First-principles data

Formula, Space group, System, Functional, Remark, Result, measured
InGa2N3(100), "Cmc21, #36", 5.0 Å thick film, PW91, doubtful: it includes the strain energy of another functional's geometry, surface energy 1.64 J/m^2, -
2H-WSe2, "P63/mmc, #194", biaxially strained by +0.5% in the (0001) plane, DFT-HSE06, -, calculated largest spacing between adjacent energy levels near the Fermi level 1.544 eV; calculated occupied-unoccupied gap 1.544 eV, "unstrained WSe2 (P63/mmc): band gap = 1.16 eV (single crystal, indirect, photocurrent spectroscopy)"
SiGe5N8, "Pm, #6", -, HSE06@PBE, -, calculated largest spacing between adjacent energy levels near the Fermi level 4.040 eV; calculated occupied-unoccupied gap 4.040 eV, -
NbIrGe(010), "Pnma, #62", 3.9 Å thick film, PET-OMat-S (machine-learned potential), -, surface energy 1.75 J/m^2, -
AgRu(11-20), "P-6m2, #187", 6.7 Å thick film, DFT-r2SCAN, -, work function 4.32 eV, -
D0a NbNi3(100), -, 8.4 Å thick film, DFT (LDA), doubtful: it includes the strain energy of another functional's geometry, surface energy 2.64 J/m^2, -
zinc-blende SiGe, F-43m, "(110) surface, 7.8 Å film, hydrogen-capped", DFT-PBE, -, E_vac − E_VBM 4.56 eV, -
SrSnP, "P4/nmm, #129", -, DFT-PBEsol, "doubtful: the average over energy may be far from the value at the Fermi level itself, and can even change the other way", mean density of states in a window of roughly ±0.4 eV centred on EF 0.261 states/eV per atom, -
InAlO3, "Cm, #8", -, DFT-r2SCAN, -, calculated bandgap energy 2.43 eV, -
Ru2Pt(010), "Immm, #71", 5.7 Å thick film, DFT-r2SCAN, -, mean density of states in a window of roughly ±0.2 eV centred on EF 1.343 states/eV per atom, -
B1 CsI(110), -, 11.1 Å thick film, DFT-PBE, -, average nearest-neighbour interatomic distance 3.803 Å; slab thickness between the outermost nuclei 8.219 Å; minimum interatomic distance 3.790 Å, -
KCu4Se3, "P4/mmm, #123", -, DFT-PBEsol, -, mean density of states in a window of roughly ±0.4 eV centred on EF 0.451 states/eV per atom, -